Computed values

DFT (r2SCAN) gives S on an Al site at the Σ9 (221)[1-10] symmetric tilt grain boundary of CsCl-structured RuAl (substituted for Al where the boundary is most open, one solute atom per 0.80 nm² of grain boundary) (remark: not checked against measurements) a segregation energy from a substitutional site in bulk RuAl (negative if bound) of -0.18 eV. transition-state theory on HSE06-D3(BJ)//r2SCAN+rVV10 gives the reaction GeCl4 → GeCl3* + Cl* on H-terminated Si(100)-(2×1), one H per surface dimer atom (10 Pa gas pressure, 1.18 nm² cell) (remark: r2SCAN+rVV10 missed its lab check on sticking probabilities; with estimated vibrations) a log10 of the net rate per site in s⁻¹, ignoring competing reactions (150 °C) of -23.2, a log10 of the net rate per site in s⁻¹, ignoring competing reactions (250 °C) of -18.7, a log10 of the net rate per site in s⁻¹, ignoring competing reactions (350 °C) of -15.6 and a log10 of the net rate per site in s⁻¹, ignoring competing reactions (450 °C) of -13.3. DFT (r2SCAN) predicts that an O atom (bonded to 1 Ga and 2 Zn; 2.93 Å from the defect) at interstitial H (charge -1; as a hydroxyl; nearest metals Zn at 2.5 Å, Zn at 2.5 Å, Zn at 2.6 Å, Zn at 2.6 Å and Zn at 3.1 Å) in amorphous Ga-Zn oxide (Ga:Zn = 1:5) (remark: not checked against measurements; a learned potential made the glass; metals trap two of the electrons, and in HSE06 such forms are almost never as stable as charge +1; includes a lasting rearrangement of the glass; without the cell's charged background, about 0.2 eV higher per unit of positive charge; with the core hole its sign may differ) has an initial-state O 1s binding-energy shift (relative to its element's mean in the defect-free film) of -0.19 eV and an initial-state O 1s binding-energy shift (relative to the same atom without the defect) of -0.03 eV. r2SCAN+rVV10 gives the reaction Si-C + H2 → Si-H + H-C of one molecule with one Si-C bond in amorphous SiOCN with 11% H (modelled as Si40O40N18C10H14) (at one 1.93 Å bond picked as typical, with the attacked Si bonded to 1 O, 1 N and 2 C, and the leaving C to 4 Si at angles of 102°, 107° and 113° to the bond) (remark: this method missed its lab check on reaction energies; the glass is a bond-switching model) a free energy of reaction (each gas at 1 bar, 25 °C) of 1.76 eV, a free energy of reaction (each gas at 1 bar, 400 °C) of 2.28 eV and a free energy of reaction (each gas at 1 bar, 900 °C) of 3.00 eV. PBE0-D3(BJ)//ωB97X-D3(BJ) gives the ionizing collision of an electron with a free LaBr molecule yielding La + Br⁺ + 2e (remark: not checked against measurements; includes a large, rough spin-orbit shift; a ground state's spin is unsure; an atom's spin-orbit lowering may be too small) a thermochemical threshold energy at 0 K of 16.21 eV. ωB97M-V/SMD//B3LYP-D4 gives the second TS of hydrolytic In–As bond scission by H2O in aqueous InCl2(H2O)-AsH2 (a molecular model of InAs) (3 further explicit waters, in pure water, hydrolysis; at this point: In-As breaks) a In-As Wiberg bond order (bond to the leaving group) of 0.13, an intrinsic atomic orbital charge on the central In of 1.29 e and an intrinsic atomic orbital charge on the leaving As of 0.15 e. harmonic transition-state theory on r2SCAN+rVV10//rev-vdW-DF2 gives SiFI* dissociation to SiF* and I* on NiSi(010) with mixed Ni/Si termination (indexed with b < a < c) (remark: the same calculation in rev-vdW-DF2 missed its lab check on barriers) a log10 of the forward rate constant in s⁻¹ (200 °C) of 9.5, a log10 of the forward rate constant in s⁻¹ (300 °C) of 10.1, a log10 of the forward rate constant in s⁻¹ (400 °C) of 10.5 and a log10 of the backward rate constant in s⁻¹ (300 °C, per site at unit coverages) of 7.0. hybrid DFT (HSE06) predicts that Chevrel-phase Mo3Te4 (at the r2SCAN equilibrium geometry) (remark: its Fermi surface is small, so slight doping could change this greatly; this method found a gap on its coarse mesh, which may be false) has a ballistic conductance per area (across the (0001) plane) of 0.0347 ×10¹⁵ S/m², a ballistic conductance per area (across the (10-10) plane) of 0.0519 ×10¹⁵ S/m², a ballistic conductance per area (across the (11-20) plane) of 0.0511 ×10¹⁵ S/m² and a ballistic conductance per area (across the (10-11) plane) of 0.0433 ×10¹⁵ S/m². ωB97M-V/C-PCM//B3LYP-D4 predicts that the aqueous cleavage of the Si-O bond of Si(OH)2-O in the ring Si(OH)2O(SiH2O)3 (a cluster model of SiO2) by F⁻ (3 further explicit waters, etchant at 1 mol/L, associative path) (remark: this method missed its lab check; the change with temperature is unreliable) has a log10 of the Eyring rate per bond in s⁻¹ (80 °C, 1 mol/L of etchant) of 3.2. ωB97M-V//ωB97X-D3(BJ) gives gaseous Ni(C2H4)(CO)3 (name: tricarbonyl(ethylene)nickel) a change in the cation's energy on relaxing from the neutral's geometry of -0.52 eV. DFT (r2SCAN) predicts that wurtzite BeO with Mg on 16.7% of the cation sites (stress-free, one quasi-random Be40Mg8O48 cell) (remark: not checked against measurements) has a static permittivity perpendicular to c (at fixed strain) of 7.26, a static permittivity along c (at fixed strain) of 8.54, an optical permittivity perpendicular to c of 2.93 and an optical permittivity along c of 2.98. rev-vdW-DF2//r2SCAN+rVV10 gives the initially clean (10-10) facet of wurtzite-phase ZnO with HBr adsorbed to an areal density of 1.5 × 10¹⁴ cm⁻² (cell area 1.34 nm²) a shift of the vacuum level from the unmodified surface (against the potential deep in the slab) of 0.13 eV. HSE06 (partly with r2SCAN force constants) + T-matrix and Boltzmann transport predicts that an arsenic interstitial defect in beta-silicon carbide (N_defect = 1e20 cm^-3, charge state +5, free-carrier scattering omitted) (remark: the same calculation in r2SCAN missed its lab check on dopants that give free carriers; the defect's scattering is probably a little low; may not be converged in the phonon mesh) has a lattice thermal conductivity at 200 K of 280 W/(m K), a lattice thermal conductivity at 400 K of 154 W/(m K) and a lattice thermal conductivity at 600 K of 112 W/(m K). DFT (r2SCAN) predicts that Pb substituting for Ru at the (111) coherent twin boundary in ruthenium (No. 225) (remark: not checked against measurements; the reference site may not be converged) has a segregation energy (on the site nearest the fault plane, negative if bound) of 0.591 eV and a segregation energy (on the lowest site near the fault, negative if bound) of -0.042 eV. r2SCAN+rVV10 gives the reaction SiHCl2* → SiCl2* + H* (decomposition of an adsorbed fragment; the group's H moves to a surface Ge atom that is two bonds from its site, and its Si atom bonds to a surface Ge atom that is three or more bonds from its site) at the two atoms of one dimer (Ge-SiHCl2 and Ge-H) on Si(001) 2×1 surface with the first layer replaced by Ge, without co-adsorbates (surface supercell of 2.36 nm²) (remark: not checked against measurements; a bare dimer is flat rather than buckled in some state) a reaction energy of 1.51 eV and a reaction energy (to the product, at the best site found) of -0.40 eV. DD-PBE0 on HSE06 geometries predicts that a hydrogen interstitial defect complexed with a hydrogen interstitial defect in monoclinic hafnium oxide (No. 14) (charge +1, spin 1/2, about C1 symmetry, nucleus: H with 1 O at 0.98 Å and 1 Hf at 2.37 Å, part of the defect, 2.37 Å from the atom with the most spin) (remark: this charge is never the stable one) has an isotropic ¹H hyperfine coupling a of 6.99 MHz, an axial ¹H hyperfine coupling b (A∥ = a + 2b) of 2.04 MHz and a net spin on the atom (in its Voronoi cell) of 0.011 electrons. r2SCAN+rVV10 with PBEsol's Born charges and ε∞ gives perovskite SrTiO3 with 3 Zr for Ti in 8 formula units (one quasi-random cell, stress-free, space group P1, pseudocubic axes a ≤ b ≤ c, single domain at 0 K and fixed strain) (remark: this method missed its lab check; seems to include a switch that may be irreversible; the cell is polar, so this may be a frozen ferroelectric's response; omits the quantum motion that keeps real SrTiO3 non-polar) a permittivity between fields of ±1 MV/cm (along c) of 124, a polarization induced by 1 MV/cm (along c, in the stiffer sense) of 4.88 μC/cm², an energy density stored at 1 MV/cm (along c, in the stiffer sense) of 2.39 J/cm³, a polarization induced by 1 MV/cm (along c, in the softer sense) of 16.91 μC/cm² and an energy density stored at 1 MV/cm (along c, in the softer sense) of 4.54 J/cm³. dielectric-dependent range-separated hybrid r2SCAN gives Cr on W's site beside a vacancy of S in free-standing monolayer 2H-WS2 (remark: such values missed their lab check) a transition level above valence band (-1/-2) of 3.12 eV, a transition level below conduction band (-1/-2) of -0.20 eV and a transition level relative to the vacuum level (-1/-2) of -3.31 eV. CCSD(T)//ωB97X-D3(BJ) gives the gas-phase dissociative ionization e⁻ + AlMe2F → AlMeF + CH3⁺ + 2 e⁻ (remark: not checked against measurements) a thermochemical threshold energy at 0 K of 13.37 eV. r2SCAN+rVV10 gives one CO2 molecule in non-crystalline SiCN hydrogenated to 21 at.% H (cell formula Si46N32C26H28) (static geometry at the minimum-energy site of one simulation cell, centre 2.15 Å from the closest atom of the guest-free glass, closest contact O···H = 2.18 Å) (remark: the glass is a bond-switching model; for the intact gas, which may also react with the glass) a Bader charge of the molecule of -0.06 e, a longest bond length in the molecule of 1.171 Å, a largest displacement of an atom of the glass of 0.12 Å and a strain energy of the glass of 0.04 eV. transition-state theory on optB88-vdW//r2SCAN+rVV10 gives the reaction Hf(NMe2)4 → Hf(NMe2)3* + NMe2* (Hf(NMe2)4 = tetrakis(dimethylamido)hafnium) at a full inhibitor layer of benzotriazole (bound by benzotriazole → C6H4N3* + ½ H2; 4.7 per nm²), less one molecule per cell, on bare Cu(111) (1.48 nm² cell, gas at 10 Pa) (remark: not checked against measurements; from a constrained structure, not a true saddle; the inhibitors move aside, over an unknown barrier; with estimated vibrations) a log10 of the rate constant of the reaction from the adsorbed state in s⁻¹ (250 °C) of -18.5. ωB97M-V//r2SCAN+rVV10 predicts that the etch step (*N)SiF3 + *Si-F → *N-*Si + SiF4(g), where the two that stay were already bonded before the step (SiF4 leaving, with a neighbour's F; once the site has reacted with 2 HF) on β-Si3N4(0001) with F and NH coverages of 6.0 and 6.0 nm⁻², respectively (cell area 1.50 nm²) (remark: r2SCAN+rVV10 missed its lab check on barriers; a higher saddle may lie on the way; the product is barely a minimum; the saddle covers only part of the step) has a reverse barrier (from the adsorbed products) of 0.01 eV. ωB97M-V//ωB97X-D3(BJ) predicts that the gas-phase dissociation AlMe(SMe)⁻ → Al(SMe) + CH3⁻ (remark: not checked against measurements) has a dissociation energy at 0 K of 3.02 eV. ωB97M-V//r2SCAN+rVV10 predicts that the reaction O-H* + Mo(NMe2)4 → O-Mo(NMe2)3* + HNMe2 (Mo(NMe2)4 = tetrakis(dimethylamido)molybdenum) on non-crystalline SiO2 with 4.1 surface OH groups per square nanometer (supercell area of 1.45 nm²) (remark: not checked against measurements; one patch of a glass that a learned potential made; the slab has a lower form) has a reaction energy (from the separated reactants to the separated products) of -1.29 eV. harmonic transition-state theory on r2SCAN+rVV10//rev-vdW-DF2 gives hydrogen transfer from CHCHC* to the Sc/Si-terminated ScSi(010) surface (c < a < b axis convention) to give CHCC* and H* (remark: the same calculation in rev-vdW-DF2 missed its lab check on barriers) a log10 of the forward rate constant in s⁻¹ (200 °C) of -3.4, a log10 of the forward rate constant in s⁻¹ (300 °C) of -0.5 and a log10 of the forward rate constant in s⁻¹ (400 °C) of 1.6. PBEsol ΔSCF on r2SCAN+rVV10 geometries predicts that an O atom (in OH; bonded to H, and to 3 Mo of the surface; one of 2 alike) of reacted H2O2 (split into 2 × OH (on Mo)) on uncovered (110) face of molybdenum (adsorbate coverage of 0.89 per nm²) (remark: not checked against measurements; other products may be lower) has a core-level O 1s binding-energy shift (relative to O bonded to H and O in gaseous H2O2, after adding the adsorbate-free surface's work function) of -3.73 eV. PBEsol (partly with r2SCAN force constants) + T-matrix and Boltzmann transport gives a tin-for-gallium substitution in gallium phosphide (N_defect = 1e20 cm^-3, charge state +1, free-carrier scattering omitted) (remark: the same calculation in r2SCAN missed its lab check on dopants that give free carriers; the defect's scattering is probably a little low) a lattice thermal conductivity at 300 K (free paths limited by boundaries to 20 nm) of 6.98 W/(m K), a lattice thermal conductivity at 300 K (free paths limited by boundaries to 100 nm) of 16.0 W/(m K) and a lattice thermal conductivity at 300 K (free paths limited by boundaries to 1000 nm) of 33.2 W/(m K). BEEF-vdW on rev-vdW-DF2 geometries gives an ordered monolayer of the phosphonic acid C6H2F5O3P (R-PO(OH)2 → RPO3H* + H*, R = pentafluorophenyl, H* on a surface anion) on clean Cu2O(111) surface (2.15 × 10¹⁴ molecules/cm², 2 per cell) (remark: not checked against measurements; a non-stoichiometric surface may be more stable; a proton has passed between the heads, so the equation gives their average form; includes a rearrangement of the surface) a reaction energy per molecule (from the uncoated surface and the gas, negative if favourable) of -2.20 eV. harmonic transition-state theory on r2SCAN+rVV10//rev-vdW-DF2 predicts that SiBr3I_ads → SiBr3_ads + I_ads on silicon-terminated TiSi2(111) with the C54 structure (remark: the same calculation in rev-vdW-DF2 missed its lab check on barriers) has a log10 of the forward rate constant in s⁻¹ (200 °C) of 10.1, a log10 of the forward rate constant in s⁻¹ (300 °C) of 10.5, a log10 of the forward rate constant in s⁻¹ (400 °C) of 10.8, a log10 of the backward rate constant in s⁻¹ (300 °C, per site at unit coverages) of -0.2 and a log10 of the reaction probability per collision from the gas (300 °C) of -2.6. HSE06 on r2SCAN geometries predicts that the (111) intrinsic stacking fault in zinc sulfide (No. 216) (ε⊥ = −3% (tension positive), energies as enthalpies at the resulting constant normal stress, period 51 Å) (remark: not checked against measurements) has a calculated band gap without the fault of 3.388 eV. transition-state theory with Eckart tunneling on ωB97M-V//ωB97X-D3(BJ) predicts that the gas-phase reaction MoF6 + Si(CH3)(OSiH3)3 → Mo(CH3)F5 + SiF(OSiH3)3 (second reactant: a molecular model of a methyl; surface modeled: a low-k organosilicate) (remark: not checked against measurements) has a log10 of the rate constant in cm³ molecule⁻¹ s⁻¹ (100 °C, high-pressure limit) of -43.6, a log10 of the rate constant in cm³ molecule⁻¹ s⁻¹ (200 °C, high-pressure limit) of -37.8, a log10 of the rate constant in cm³ molecule⁻¹ s⁻¹ (300 °C, high-pressure limit) of -34.0 and a log10 of the rate constant in cm³ molecule⁻¹ s⁻¹ (400 °C, high-pressure limit) of -31.3. PBEsol (partly with r2SCAN force constants) + T-matrix gives Fe on C's site in C (Fd-3m) (neutral) (remark: not checked against measurements; from a small supercell, whose images affect the defect strongly) a resonant phonon-scattering frequency of 8.3 THz.